Computed values

Q: What does r2SCAN, against HSE06's band edges give for C replacing N (C(N)) in hexagonal Zn3Ga4Al3Ge3N13 [#173]?
A: The dopant acceptor level above the valence-band top is 0.51 eV and the defect's deepest level, from the nearer band edge is 0.51 eV.

Task: estimate the r2SCAN, against HSE06's band edges result for Se replacing Br (Se(Br)) in orthorhombic Li2MgCdTe2Br2 [#26].
Answer: dopant acceptor level above the valence-band top 0.44 eV and defect's deepest level, from the nearer band edge 0.44 eV

Task: estimate the r2SCAN+rVV10, against HSE06's band edges result for Ge on As's site in LiAl5As4S2 [Pmc21].
Answer: dopant acceptor level above the valence-band top 0.40 eV and defect's deepest level, from the nearer band edge 0.40 eV

Q: What does r2SCAN, against HSE06's band edges give for N replacing O (N(O)) in orthorhombic La2Zr2O5SeS [#63]?
A: The dopant acceptor level above the valence-band top is 0.35 eV and the defect's deepest level, from the nearer band edge is 0.35 eV.

Task: estimate the r2SCAN, against HSE06's band edges result for P replacing S (P(S)) in tetragonal CuZn2AlS4 [#121].
Answer: dopant acceptor level above the valence-band top 1.17 eV and defect's deepest level, from the nearer band edge 1.17 eV

Task: estimate the r2SCAN, against HSE06's band edges result for P replacing S (P(S)) in chalcopyrite copper aluminum disulfide [#122].
Answer: dopant acceptor level above the valence-band top 1.23 eV and defect's deepest level, from the nearer band edge 1.23 eV

Task: estimate the r2SCAN, against HSE06's band edges result for Na replacing Sr (Na(Sr)) in cubic BaSr3Ti2Ge2O12 [#224].
Answer: dopant acceptor level above the valence-band top 0.34 eV and defect's deepest level, from the nearer band edge 0.34 eV

Q: What does r2SCAN+rVV10, against HSE06's band edges give for Be on Al's site in MgAl3C2N [P63/mmc]?
A: The dopant acceptor level above the valence-band top is 0.24 eV and the defect's deepest level, from the nearer band edge is 0.24 eV.

Q: What does r2SCAN, against HSE06's band edges give for Li replacing Be (Li(Be)) in orthorhombic MgBe2Te3 [#36]?
A: The dopant acceptor level above the valence-band top is 0.18 eV and the defect's deepest level, from the nearer band edge is 0.18 eV.

Task: estimate the r2SCAN+rVV10, against HSE06's band edges result for Li replacing Be (Li(Be)) in orthorhombic Be3TeSe2 [#44].
Answer: dopant acceptor level above the valence-band top 0.13 eV and defect's deepest level, from the nearer band edge 0.13 eV

Task: estimate the a hydrogen-like model (on r2SCAN+rVV10's band mass) result for Be replacing Al (Be(Al)) in trigonal AlSiCN [#156] (remark: a hydrogen-like estimate).
Answer: dopant acceptor level above the valence-band top 0.16 eV and defect's deepest level, from the nearer band edge 0.16 eV

Task: estimate the r2SCAN, against HSE06's band edges result for Zn on Ga's site in LaAgGaTaO6 [P21].
Answer: dopant acceptor level above the valence-band top 0.95 eV and defect's deepest level, from the nearer band edge 0.95 eV

Q: What does a hydrogen-like model (on r2SCAN's band mass) give for N replacing O (N(O)) in tetragonal Pt2ThO4 [#88] (remark: a hydrogen-like estimate)?
A: The dopant acceptor level above the valence-band top is 0.04 eV and the defect's deepest level, from the nearer band edge is 0.04 eV.

Q: What does r2SCAN, against HSE06's band edges give for Zn replacing Ga (Zn(Ga)) in trigonal LiAgGa2O4 [#164]?
A: The dopant acceptor level above the valence-band top is 0.56 eV and the defect's deepest level, from the nearer band edge is 0.56 eV.

Task: estimate the r2SCAN+rVV10, against HSE06's band edges result for K replacing Ba (K(Ba)) in orthorhombic Na2LiBa4AgTe4F4 [#16].
Answer: dopant acceptor level above the valence-band top 0.41 eV and defect's deepest level, from the nearer band edge 0.41 eV

Task: estimate the r2SCAN+rVV10, against HSE06's band edges result for Pb replacing Bi (Pb(Bi)) in orthorhombic La3Bi5O8I4Cl4 [#35].
Answer: dopant acceptor level above the valence-band top 0.16 eV and defect's deepest level, from the nearer band edge 0.16 eV

Task: estimate the r2SCAN, against HSE06's band edges result for Ag replacing Cd (Ag(Cd)) in tetragonal Li2CdSiSe4 [#113].
Answer: dopant acceptor level above the valence-band top 0.75 eV and defect's deepest level, from the nearer band edge 0.75 eV

Q: What does r2SCAN, against HSE06's band edges give for N replacing O (N(O)) in trigonal K2Tl2V2O7 [#164]?
A: The dopant acceptor level above the valence-band top is 0.78 eV and the defect's deepest level, from the nearer band edge is 0.78 eV.

Task: estimate the r2SCAN+rVV10, against HSE06's band edges result for Si replacing P (Si(P)) in monoclinic AgPS3 [#12].
Answer: dopant acceptor level above the valence-band top 0.19 eV and defect's deepest level, from the nearer band edge 0.19 eV

Task: estimate the r2SCAN, against HSE06's band edges result for Na replacing Ca (Na(Ca)) in tetragonal Ca3CdO4 [#139].
Answer: dopant acceptor level above the valence-band top 0.28 eV and defect's deepest level, from the nearer band edge 0.28 eV

Task: estimate the a hydrogen-like model (on r2SCAN's band mass) result for As on Se's site in La6Zn2O6Te2Se3 [I-4m2] (remark: a hydrogen-like estimate).
Answer: dopant acceptor level above the valence-band top 0.03 eV and defect's deepest level, from the nearer band edge 0.03 eV

Task: estimate the r2SCAN+rVV10, against HSE06's band edges result for Pb on Bi's site in Y3Bi5O8I8 [Cmm2].
Answer: dopant acceptor level above the valence-band top 0.40 eV and defect's deepest level, from the nearer band edge 0.40 eV

Task: estimate the r2SCAN, against HSE06's band edges result for Si replacing P (Si(P)) in monoclinic Sr2P2Se6 [#14].
Answer: dopant acceptor level above the valence-band top 0.65 eV and defect's deepest level, from the nearer band edge 0.65 eV

Q: What does r2SCAN+rVV10, against HSE06's band edges give for Te replacing I (Te(I)) in triclinic zinc iodide [#1]?
A: The dopant acceptor level above the valence-band top is 0.79 eV and the defect's deepest level, from the nearer band edge is 0.79 eV.